trigonal Cs2MnF6 [P-3m1, #164] / DFT (PBEsol) / atomic volume 17.6 Å3/atom
KHgCl3 [Pm-3m] / PET-MAD-S 1.6 (machine-learned potential) (remark: without LO-TO splitting) / maximum zone-center phonon frequency (no LO-TO splitting) 242 cm^-1